Simulation summary

Crystal  Symmetry  Case  Functional  Result
LaIrSbO6  P312  -4.5% biaxial strain in the (0001) plane  DFT-r2SCAN  net magnetic moment 0.11 μB per atom
C$_3$I$_3$N$_3$  R$\bar{3}$c, rhombohedral  -  DFT (LDA)  volume 18.7 Å³ per atom